DFT results

Calculations on the Er-Ni-Ga compound ErNiGa4 (space group #63) with r2SCAN meta-GGA yield a root-mean-square Fermi velocity of 0.70 ×10⁶ m/s, a logarithmic moment ωln of the Eliashberg function of 13 meV, a coupling-weighted RMS phonon energy of 15 meV, a λ⟨ω²⟩ of 110 meV², a phonon energy ħω where cumulative λ(ω) reaches λ/2 of 13 meV and a high-energy cut-off of the phonon spectrum of 35 meV.
Calculations on SnNbS2 (space group P63/mmc) with PBEsol + spin-orbit coupling yield a root-mean-square Fermi velocity of 0.75 ×10⁶ m/s, a N(EF) for both spins of 0.23 per eV per atom, an electron-phonon coupling parameter for transport of 0.48, a phonon energy at which the cumulative transport electron-phonon coupling reaches half its total of 10 meV and a ħω_ph at 50% of cumulative ρ(77 K) of 8.4 meV.
Calculations on WPt (space group Pmma) with PBEsol + spin-orbit coupling yield a root-mean-square Fermi velocity of 0.43 ×10⁶ m/s, a logarithmic moment ωln of the Eliashberg function of 17 meV, a coupling-weighted RMS phonon energy of 18 meV, a λ⟨ω²⟩ of 130 meV², a phonon energy ħω where cumulative λ(ω) reaches λ/2 of 17 meV and a high-energy cut-off of the phonon spectrum of 25 meV.
With PBEsol + spin-orbit coupling, we obtain for L12 Pt3In (space group Pm-3m) a root-mean-square Fermi velocity of 0.35 ×10⁶ m/s, a logarithmic moment ωln of the Eliashberg function of 11 meV, a coupling-weighted RMS phonon energy of 12 meV, a λ⟨ω²⟩ of 56 meV², a phonon energy ħω where cumulative λ(ω) reaches λ/2 of 11 meV and a high-energy cut-off of the phonon spectrum of 24 meV.
With r2SCAN meta-GGA, we obtain for ScRhIrSi2 (space group I-4m2) a root-mean-square Fermi velocity of 0.53 ×10⁶ m/s, a logarithmic moment ωln of the Eliashberg function of 20 meV, a coupling-weighted RMS phonon energy of 28 meV, a λ⟨ω²⟩ of 270 meV², a phonon energy ħω where cumulative λ(ω) reaches λ/2 of 18 meV and a high-energy cut-off of the phonon spectrum of 67 meV.
Calculations on the Pr-Ni-In compound Pr2Ni2In (space group #127) with r2SCAN meta-GGA yield a root-mean-square Fermi velocity of 0.42 ×10⁶ m/s, a logarithmic moment ωln of the Eliashberg function of 10 meV, a coupling-weighted RMS phonon energy of 12 meV, a λ⟨ω²⟩ of 73 meV², a phonon energy ħω where cumulative λ(ω) reaches λ/2 of 10 meV and a high-energy cut-off of the phonon spectrum of 21 meV.
With r2SCAN meta-GGA, we obtain for the La-Pd-Cu-Al compound LaPdCuAl5 (space group #44) a root-mean-square Fermi velocity of 0.66 ×10⁶ m/s, a logarithmic moment ωln of the Eliashberg function of 17 meV, a coupling-weighted RMS phonon energy of 22 meV, a λ⟨ω²⟩ of 180 meV², a phonon energy ħω where cumulative λ(ω) reaches λ/2 of 17 meV and a high-energy cut-off of the phonon spectrum of 52 meV.
With r2SCAN meta-GGA, we obtain for Zr6O (space group P-31m) a root-mean-square Fermi velocity of 0.34 ×10⁶ m/s, a logarithmic moment ωln of the Eliashberg function of 15 meV, a coupling-weighted RMS phonon energy of 19 meV, a λ⟨ω²⟩ of 140 meV², a phonon energy ħω where cumulative λ(ω) reaches λ/2 of 16 meV and a high-energy cut-off of the phonon spectrum of 50 meV.